formula & system & theory & remark & log10 of the rate constant of the forward reaction in s⁻¹ at 200 °C & log10 of the rate constant of the forward reaction in s⁻¹ at 300 °C & log10 of the rate constant of the forward reaction in s⁻¹ at 400 °C \\
\hline
reaction chd* → cyclo[CH2CHCHCHCHCH]* + H* on Ru(0001) precovered with 1.9 (EtCp) per nm² & 1.59 nm² cell, chd: 1,3-cyclohexadiene & harmonic transition-state theory on r2SCAN+rVV10//rev-vdW-DF2 & the same calculation in rev-vdW-DF2 missed its lab check on clean surfaces' barriers; may be too fast, as any rise to the separated fragments isn't counted & 11.0 & 11.4 & 11.6 \\